Computed values

| Formula | Symmetry | Theory | Calculated lowest direct bandgap [eV] |
|---|---|---|---|
| Cs3TaO8 | I-42m | LDA | 3.576 |